First-principles data

## Cd2Al7GeAs8S2 [R3m], dopant pair: middle
PBEsol results
remark: doubtful: a label or description may not fit the structure that was computed
energy change ΔE on forming the pair from isolated defects: 0.014 eV

## Cd9SnSe8 [R3m], far pair
r2SCAN+D3(BJ)-ATM results
remark: doubtful: it includes the strain energy of another functional's geometry
energy change ΔE on forming the pair from isolated defects: -0.212 eV